Computed values

| compound | case | theory | remark | ECN of cation layer 1 from the P+ surface | ECN of cation layer 2 from the P+ surface | ECN of cation layer 3 from the P+ surface | ECN of cation layer 4 from the P+ surface | ECN of cation layer 5 from the P+ surface |
|---|---|---|---|---|---|---|---|---|
| isolated slab with 5 metal-atom layers built from bulk ferroelectric Pca21 HfO₂ in the (101) orientation | polar axis c, bare | r²SCAN+rVV10 | not checked against measurements; it may have no barrier to the lower form; only metastable | 4.4 | 6.1 | 6.8 | 6.5 | 5.0 |